amorphous InGaZnO4 (cooled at 270 K/ps), O atom (of a hydroxyl; neighbours Zn at 2.08 Å (which has 5 O), Zn at 2.11 Å (4 O), In at 2.19 Å (5 O); H at 0.975 Å; 0.98 Å from the defect) at interstitial H (charge +1; as a hydroxyl; nearest metals Zn at 2.5 Å, Zn at 2.5 Å, In at 2.7 Å, Ga at 3.0 Å and Ga at 3.0 Å), 1 eV broadening, energy scale calibrated to ZnO's measured peak
functional: r2SCAN with half a core hole
remark: such values missed their lab check; a learned potential made the glass
photon energy at which the O K-edge absorption cross section first reaches 0.25 Mb: 533.73 eV
centroid energy of the O K-edge absorption spectrum between 528 and 548 eV: 540.01 eV
position of the 1st of 3 absorption peaks at the O K edge: 537.1 eV
photon energy of O K-edge absorption peak 2 of 3: 539.4 eV
energy of the 3rd of 3 peaks in the O K-edge XAS spectrum: 542.3 eV

amorphous form of In₂O₃, O atom (neighbours In at 2.10 Å (which has 5 O), In at 2.10 Å (5 O), In at 2.10 Å (5 O); 3.16 Å from the defect) at an O vacancy (charge +2; the missing O was bonded to 3 In; nearest metals In at 2.1 Å, In at 2.1 Å, In at 2.3 Å, In at 3.5 Å and In at 3.6 Å), 1 eV broadening applied, energy calibrant: measured ZnO peak
functional: LAK with a full core hole on r2SCAN geometries
remark: such values missed their lab check; a learned potential made the glass; includes a lasting rearrangement of the glass
photon energy at which the O K-edge absorption cross section first reaches 0.25 Mb: 531.19 eV
centroid energy of the O K-edge absorption spectrum between 528 and 548 eV: 537.99 eV
position of the 1st of 3 absorption peaks at the O K edge: 532.6 eV
photon energy of O K-edge absorption peak 2 of 3: 536.9 eV
energy of the 3rd of 3 peaks in the O K-edge XAS spectrum: 543.4 eV

amorphous ternary oxide containing indium and gallium in a mole ratio of 3 to 1, O atom (of a hydroxyl; neighbours In at 2.18 Å (which has 5 O), In at 2.25 Å (5 O), In at 2.29 Å (6 O); H at 1.007 Å; 1.01 Å from the defect) at interstitial H (charge +1; as a hydroxyl; nearest metals In at 2.5 Å, In at 2.7 Å, In at 2.7 Å, Ga at 2.8 Å and Ga at 2.9 Å), 1 eV broadening applied, energy calibrant: measured ZnO peak
functional: r2SCAN with half a core hole
remark: such values missed their lab check; a learned potential made the glass; includes a lasting rearrangement of the glass
photon energy at which the O K-edge absorption cross section first reaches 0.25 Mb: 533.17 eV
centroid energy of the O K-edge absorption spectrum between 528 and 548 eV: 539.98 eV
position of the 1st of 3 absorption peaks at the O K edge: 537.9 eV
photon energy of O K-edge absorption peak 2 of 3: 540.5 eV
energy of the 3rd of 3 peaks in the O K-edge XAS spectrum: 547.2 eV

amorphous In-Ga-Zn oxide (In:Ga:Zn = 5:1:3), O atom (neighbours Ga at 1.82 Å (which has 4 O), Ga at 1.87 Å (3 O), Zn at 2.04 Å (5 O); 3.13 Å from the defect) at an O vacancy (charge 0; the missing O was bonded to 1 Ga and 2 Zn; nearest metals Ga at 1.6 Å, Zn at 1.7 Å, Zn at 1.8 Å, In at 3.0 Å and Ga at 3.4 Å), 1 eV broadening, energy scale calibrated to ZnO's measured peak
functional: r2SCAN with half a core hole
remark: such values missed their lab check; a learned potential made the glass
photon energy at which the O K-edge absorption cross section first reaches 0.25 Mb: 531.15 eV
centroid energy of the O K-edge absorption spectrum between 528 and 548 eV: 539.18 eV
position of the 1st of 3 absorption peaks at the O K edge: 531.7 eV
photon energy of O K-edge absorption peak 2 of 3: 537.2 eV
energy of the 3rd of 3 peaks in the O K-edge XAS spectrum: 540.7 eV

amorphous In-Ga-Zn oxide (In:Ga:Zn = 1:3:2), mean spectrum of 8 random O atoms, defect-free, quenched sample 2, 1 eV broadening, energy scale calibrated to ZnO's measured peak
functional: r2SCAN with half a core hole
remark: such values missed their lab check; a learned potential made the glass
photon energy at which the O K-edge absorption cross section first reaches 0.25 Mb: 532.44 eV
centroid energy of the O K-edge absorption spectrum between 528 and 548 eV: 538.98 eV
X-ray energy at which the O K-edge absorption has its only peak: 536.2 eV